Formula, Symmetry, System, Method, E(+/−) - E_VBM [eV], E_CBM - E(+/−) [eV]
Mg3HgSe4, P-43m, hydrogen interstitial defect, r2SCAN+rVV10 with HSE06 band edges, 1.87, 0.46